{"compound": "Ti8Ta2Rh intermetallic", "space_group": "P-1", "system": "manganese substitutional on titanium (Mn_Ti) (next to 1 Rh, 1 Ta and 9 Ti), substitution level 1/24", "method": "DFT (r2SCAN)", "ΔE_sub [eV]": 0.29}
{"compound": "vanadium boride (V3B2)", "space_group": "P4/mbm", "system": "yttrium substitutional on vanadium (Y_V) (12-fold site), substitution level 1/18", "method": "MACE-MPA-0 (machine-learned potential)", "ΔE_sub [eV]": 3.55}